Simulation summary

| crystal | case | method | highest occupied level of the slab relative to the vacuum level before the reaction [eV] | lowest unoccupied energy level of the starting slab with respect to vacuum [eV] | top of the slab's occupied states referenced to vacuum after the step once any gaseous product has left [eV] | lowest unoccupied eigenvalue of the final-state slab (E_vac = 0, any gas-phase product removed) [eV] |
|---|---|---|---|---|---|---|
| α-cristobalite SiO2(101) with 4.9 single silanols per nm² | reaction O-Sn(NMe2)3* + N2H4 → O-Sn(NMe2)2(NHNH2)* + HNMe2 (co-reactant's ligand exchange; following O-H* + Sn(NMe2)4 → O-Sn(NMe2)3* + HNMe2; the grafted Sn is bonded to one O of the surface), 1.63 nm² cell | r²SCAN+rVV10 | -5.10 | -1.63 | -5.37 | -1.90 |